Simulation summary

Ag4Au4Al (Cm) | AM05 (remark: doubtful: it includes the strain energy of another functional's geometry) | ΔE_mix vs. I4/mmm Ag8Al and I4/mmm Au8Al: -45.84 meV atom⁻¹
Ag2Au6Al (Immm) | r2SCAN+SOC (remark: doubtful: the cell and its end members may not have kept one structure) | ΔE_mix vs. I4/mmm Ag8Al and I4/mmm Au8Al: -44.72 meV atom⁻¹